* tetragonal AlGaSb2 (P-4m2, tetragonal), rhenium atom occupying a gallium lattice site, ordered alloy: DD-RSH-CAM nearest-neighbour Re–Sb distance, charge state +1 2.58 Å, Re off-site displacement, q = +1 0.04 Å, nearest-neighbour Re–Sb distance, charge state 0 2.56 Å, Re off-site displacement, q = 0 0.01 Å, nearest-neighbour Re–Sb distance, charge state -1 2.57 Å, Re off-site displacement, q = -1 0.12 Å